crystal; system; functional; remark; stable charge q for E_V ≤ E_F ≤ E_C of Si [e]
interstitial O near the interface of SiO2 on Si(001) under 1.5% biaxial tension; 8.3 Å into the Si from interface 1, bonded to 2 Si at charge 0; DFT (r2SCAN); "one site in one model; shallow levels aren't counted"; 0.00